Computed values

* amorphous InGaZnO4 generated with a cooling rate of 270 K/ps, O vacancy (charge +1; the missing O was bonded to 2 In, 1 Ga and 1 Zn; nearest metals In at 1.9 Å, Zn at 2.3 Å, In at 2.8 Å, Ga at 3.3 Å and Ga at 3.4 Å): r2SCAN meta-GGA (remark: not checked against measurements; a learned potential made the glass; it may ionize in a larger cell; this form is never the stable one in HSE06) RMS field spread σ_B of the whole In, Ga and H EPR hyperfine pattern about its center of gravity 463.2 mT, standard deviation of the complete electron paramagnetic resonance line shape from hyperfine coupling to all indium, gallium and hydrogen nuclei but the single largest contributor 27.3 mT, PR_spin (fraction of cell, ≈170 atoms) 0.037